First-principles data

compound	space group	method	electronic DOS in a window of about ±0.4 eV centered on the Fermi energy [states/eV per atom]
Sc₂SbS	C2/m, No. 12	AM05	0.471